formula & space group & functional & enthalpy of formation [eV per atom] \\
\hline
Co-Ni-Al compound Co$_{2}$Ni$_{3}$Al$_{3}$ & P4/mmm & GGA-PBEsol & -0.40 \\
Ge3 Se5 Sn2 & R-3m & GGA-PBEsol & -0.31 \\